Task: estimate the r2SCAN result for an O atom (bonded to 3 In and 1 Ga; 2.72 Å from the defect) at an O vacancy (charge 0; the missing O was bonded to 2 In and 2 Ga; nearest metals Ga at 1.6 Å, In at 2.0 Å, In at 2.2 Å, Ga at 2.2 Å and Zn at 3.5 Å) in amorphous multicomponent oxide with In, Ga and Zn cations in a mole ratio of 2:3:1 (remark: not checked against measurements; a learned potential made the glass; with the core hole its sign may differ).
Answer: initial-state contribution to the O 1s binding energy shift from the average over O atoms in the defect-free film 0.08 eV and O 1s binding energy shift without final-state effects, relative to the same atom in the absence of the defect 0.23 eV

Task: estimate the r2SCAN result for an O atom (bonded to 1 In and 2 Ga; 2.75 Å from the defect) at an O vacancy (charge 0; the missing O was bonded to 1 In and 2 Ga; nearest metals In at 1.5 Å, Ga at 1.9 Å, In at 3.2 Å, Ga at 3.2 Å and Ga at 3.4 Å) in amorphous indium gallium oxide with an atomic In:Ga ratio of 2:1 (remark: not checked against measurements; a learned potential made the glass; includes a lasting rearrangement of the glass; with the core hole its sign may differ).
Answer: initial-state contribution to the O 1s binding energy shift from the average over O atoms in the defect-free film -0.42 eV and O 1s binding energy shift without final-state effects, relative to the same atom in the absence of the defect 0.23 eV

Task: estimate the r2SCAN result for an O atom (bonded to 4 Zn; 3.71 Å from the defect) at an O vacancy holding two H (charge +2; as one H on metal and a hydroxyl; the missing O was bonded to 1 Ga and 3 Zn; nearest metals Ga at 1.7 Å, Zn at 2.1 Å, Zn at 2.1 Å, Zn at 2.3 Å and Zn at 3.4 Å) in amorphous gallium zinc oxide with an atomic Ga:Zn ratio of 1:5 (remark: not checked against measurements; a learned potential made the glass; without the cell's charged background, about 0.2 eV higher per unit of positive charge; with the core hole its sign may differ).
Answer: initial-state contribution to the O 1s binding energy shift from the average over O atoms in the defect-free film -0.34 eV and O 1s binding energy shift without final-state effects, relative to the same atom in the absence of the defect -0.05 eV

Q: What does r2SCAN give for an O atom (bonded to 2 In and 1 Ga; 3.37 Å from the defect) at an O vacancy holding one H (charge -1; as H on metal; the missing O was bonded to 2 In and 2 Ga; nearest metals In at 1.8 Å, Ga at 2.0 Å, In at 2.1 Å, Ga at 2.5 Å and Ga at 3.7 Å) in amorphous indium gallium oxide with an atomic In:Ga ratio of 1:2 (remark: not checked against measurements; a learned potential made the glass; metals trap two of the electrons, and in HSE06 such forms are almost never as stable as charge +1; without the cell's charged background, about 0.2 eV higher per unit of positive charge; with the core hole its sign may differ)?
A: The initial-state contribution to the O 1s binding energy shift from the average over O atoms in the defect-free film is 0.04 eV and the O 1s binding energy shift without final-state effects, relative to the same atom in the absence of the defect is -0.31 eV.

Q: What does r2SCAN give for an O atom (bonded to 2 In and 2 Zn; 3.58 Å from the defect) at an O vacancy (charge +2; the missing O was bonded to 1 In and 3 Zn; nearest metals In at 1.9 Å, Zn at 2.2 Å, Zn at 2.6 Å, Zn at 3.0 Å and Zn at 3.3 Å) in amorphous indium zinc oxide with an atomic In:Zn ratio of 1:1 (remark: not checked against measurements; a learned potential made the glass; includes a lasting rearrangement of the glass; without the cell's charged background, about 0.2 eV higher per unit of positive charge; with the core hole its sign may differ)?
A: The initial-state contribution to the O 1s binding energy shift from the average over O atoms in the defect-free film is 0.54 eV and the O 1s binding energy shift without final-state effects, relative to the same atom in the absence of the defect is 0.22 eV.

Q: What does r2SCAN give for an O atom (bonded to 3 In; 2.38 Å from the defect) at an O vacancy with one H 2.3 Å away (charge -1; as H on metal; the missing O was bonded to 3 In; the metals nearest to the vacant site are In at 1.5 Å, In at 1.9 Å, In at 2.3 Å, In at 3.1 Å and In at 3.5 Å) in amorphous multicomponent oxide with In, Ga and Zn cations in a mole ratio of 10:1:1 (remark: not checked against measurements; a learned potential made the glass; it may ionize in a larger cell; metals trap two of the electrons, and in HSE06 such forms are almost never as stable as charge +1; without the cell's charged background, about 0.2 eV higher per unit of positive charge; with the core hole its sign may differ)?
A: The initial-state contribution to the O 1s binding energy shift from the average over O atoms in the defect-free film is -0.04 eV and the O 1s binding energy shift without final-state effects, relative to the same atom in the absence of the defect is -0.30 eV.

Task: estimate the r2SCAN result for an O atom (bonded to 3 In and 1 Zn; to 3 In and 2 Zn without the defect; 2.33 Å from the defect) at an O vacancy (charge +2; the missing O was bonded to 3 In and 1 Ga; nearest metals In at 2.2 Å, In at 2.3 Å, In at 2.5 Å, Ga at 2.6 Å and Ga at 3.1 Å) in amorphous multicomponent oxide with In, Ga and Zn cations in a mole ratio of 2:1:3 (remark: not checked against measurements; a learned potential made the glass; without the cell's charged background, about 0.2 eV higher per unit of positive charge; with the core hole its sign may differ).
Answer: initial-state contribution to the O 1s binding energy shift from the average over O atoms in the defect-free film -0.26 eV and O 1s binding energy shift without final-state effects, relative to the same atom in the absence of the defect 0.14 eV

Task: estimate the r2SCAN result for an O atom (of a hydroxyl; neighbours Ga at 1.85 Å (which has 4 O), Zn at 2.13 Å (5 O); H at 0.981 Å; 0.98 Å from the defect) at interstitial H (charge -1; as a hydroxyl; nearest metals Ga at 2.3 Å, Ga at 2.5 Å, Ga at 2.6 Å, Zn at 2.7 Å and Ga at 2.9 Å) in amorphous gallium zinc oxide with an atomic Ga:Zn ratio of 5:1 (remark: not checked against measurements; a learned potential made the glass; metals trap two of the electrons; without the cell's charged background, about 0.2 eV higher per unit of positive charge; with the core hole its sign may differ).
Answer: initial-state contribution to the O 1s binding energy shift from the average over O atoms in the defect-free film 0.23 eV and O 1s binding energy shift without final-state effects, relative to the same atom in the absence of the defect -0.20 eV

Task: estimate the r2SCAN result for an O atom (bonded to 3 In and 1 Ga; 3.93 Å from the defect) at interstitial H (charge +1; as a hydroxyl; nearest metals In at 2.5 Å, Ga at 2.5 Å, Ga at 2.7 Å, Ga at 3.1 Å and Ga at 3.1 Å) in amorphous indium gallium oxide with an atomic In:Ga ratio of 1:1 (remark: not checked against measurements; a learned potential made the glass; includes a lasting rearrangement of the glass; without the cell's charged background, about 0.2 eV higher per unit of positive charge; with the core hole its sign may differ).
Answer: initial-state contribution to the O 1s binding energy shift from the average over O atoms in the defect-free film 0.17 eV and O 1s binding energy shift without final-state effects, relative to the same atom in the absence of the defect 0.00 eV

Task: estimate the r2SCAN result for an O atom (bonded to 2 In and 2 Zn; 2.68 Å from the defect) at an O vacancy holding two H (charge +2; as one H on metal and a hydroxyl; the missing O was bonded to 3 In; nearest metals In at 2.0 Å, In at 2.1 Å, In at 2.3 Å, Zn at 3.4 Å and In at 3.6 Å) in amorphous indium zinc oxide with an atomic In:Zn ratio of 5:1 (remark: not checked against measurements; a learned potential made the glass; without the cell's charged background, about 0.2 eV higher per unit of positive charge; with the core hole its sign may differ).
Answer: initial-state contribution to the O 1s binding energy shift from the average over O atoms in the defect-free film -0.02 eV and O 1s binding energy shift without final-state effects, relative to the same atom in the absence of the defect 0.11 eV

Q: What does r2SCAN give for an O atom (bonded to 1 In, 1 Ga and 1 Zn; 3.63 Å from the defect) at an O vacancy holding one H (charge +1; as H on metal; the missing O was bonded to 1 In, 1 Ga and 2 Zn; nearest metals Zn at 1.9 Å, Zn at 1.9 Å, In at 2.2 Å, Ga at 2.5 Å and Ga at 3.6 Å) in amorphous multicomponent oxide with In, Ga and Zn cations in a mole ratio of 1:4:1 (remark: not checked against measurements; a learned potential made the glass; without the cell's charged background, about 0.2 eV higher per unit of positive charge; with the core hole its sign may differ)?
A: The initial-state contribution to the O 1s binding energy shift from the average over O atoms in the defect-free film is -0.33 eV and the O 1s binding energy shift without final-state effects, relative to the same atom in the absence of the defect is 0.05 eV.

Task: estimate the r2SCAN result for an O atom (bonded to 2 Ga and 1 Zn; 2.80 Å from the defect) at an O vacancy with one H 3.9 Å away (charge -1; as H on metal; the missing O was bonded to 2 Ga and 1 Zn; the metals nearest to the vacant site are Ga at 1.3 Å, Ga at 2.1 Å, In at 2.1 Å, Ga at 3.3 Å and Ga at 3.4 Å) in amorphous multicomponent oxide with In, Ga and Zn cations in a mole ratio of 1:2:1 (remark: not checked against measurements; a learned potential made the glass; metals trap two of the electrons, and in HSE06 such forms are almost never as stable as charge +1; without the cell's charged background, about 0.2 eV higher per unit of positive charge; with the core hole its sign may differ).
Answer: initial-state contribution to the O 1s binding energy shift from the average over O atoms in the defect-free film -0.17 eV and O 1s binding energy shift without final-state effects, relative to the same atom in the absence of the defect -0.05 eV